Calculated properties

| Compound | Case | Theory | Remark | Result |
|---|---|---|---|---|
| clean (1̄11) face of ZrO₂ in the monoclinic phase | C atom (in C3H9Si; bonded to 3 H and Si; one of 3 alike) of reacted SiMe3(OMe) (split into C3H9Si (on O) and CH3O (on Zr)), areal coverage of 0.75 per square nanometer | r2SCAN+rVV10 | other products may be lower | length of the C–H bond 1.09 angstrom; length of the C–Si bond 1.87 angstrom; vertical offset Δz from the highest non-H atom of the pre-adsorption surface 2.3 angstrom |
| InMe3 adsorbed on bare Si(111), with adatoms and rest atoms (2×2) | coverage 0.65 per nm², reacted: split into InCH3 (on Si) and 2 × CH3 (on Si), 2 In-C bonds opened | r2SCAN+rVV10 | this method missed its lab check; other products may be lower | reactive adsorption energy E_ads vs. gas-phase adsorbate (more negative = stronger binding) -4.40 eV |
| gaseous GeH3(OMe) | name: methoxygermane | binary-encounter-Bethe (BEB) theory on G0W0 levels//ωB97X-D3(BJ) | not checked against measurements | total electron-impact ionization cross section at 12 eV 0.174 Å²; total electron-impact ionization cross section at 15 eV 1.10 Å²; total electron-impact ionization cross section at 20 eV 3.24 Å²; total electron-impact ionization cross section at 30 eV 6.37 Å²; total electron-impact ionization cross section at 50 eV 8.83 Å²; total electron-impact ionization cross section at 70 eV 9.31 Å² |
| Al migration along the Ti-terminated Rh(111)/TiN(111) coincidence interface | 16:13 heterointerface supercell, azimuthal angle 13.9°, misfit strain of -0.4% and -0.4% accommodated in TiN | r2SCAN | this method missed its lab check; an idealized interface; metastable, as the host can rebuild around the defect | segregation energy, E_seg, with respect to the most stable bulk site in Rh (negative for attraction) 0.02 eV |
| nickel at the Σ7 (321)[1̄11] symmetric tilt grain boundary in body-centered cubic molybdenum | solute coverage of one atom per 0.93 nm² | r2SCAN | not checked against measurements | FS segregation energy with the solute in its most stable site on either fracture surface, substitutional site in bulk Mo as zero (negative = bound) -1.26 eV |
| amorphous Ga2O3 | one N2 molecule, at one cell's lowest site, centred 2.56 Å from the nearest atom of the undisturbed glass, closest contact N to O 2.57 Å | r2SCAN+rVV10 | not checked against measurements; a learned potential made the glass | solution energy E_sol (gas-phase reference, negative = bound) 0.17 eV; ZPE correction to E_sol 0.05 eV |
| the reaction Ni(CH2CHCH2)2* → Ni(CH2CHCH2)(CH2CHCH)* + H* on Si-terminated NiSi2(111) precovered with 7.8 Cl per nm² | 1.15 nm² cell | optB88-vdW//rev-vdW-DF2 | the same calculation in rev-vdW-DF2 missed its lab check on clean surfaces' barriers; the surface itself rearranges; the layer rearranges into a higher form than its reference, and a lower one may exist; it binds differently on the clean surface | transition-state destabilization relative to the clean surface, both energies referenced to the gas (positive = less stable) 3.04 eV |
| amorphous Ga-Zn-O with Ga:Zn = 2:1 | O atom (bonded to 2 Ga and 1 Zn; 2.72 Å from the defect) at interstitial H (charge +1; as a hydroxyl; nearest metals Ga at 2.4 Å, Zn at 2.4 Å, Ga at 2.6 Å, Ga at 3.1 Å and Ga at 3.3 Å) | r2SCAN | not checked against measurements; a learned potential made the glass; without the cell's charged background, about 0.2 eV higher per unit of positive charge; with the core hole its sign may differ | initial-state O 1s core-level shift (CLS) from the mean O binding energy in the defect-free film 0.14 eV; initial-state oxygen 1s core-electron binding energy minus that of the same atom without the defect 0.04 eV |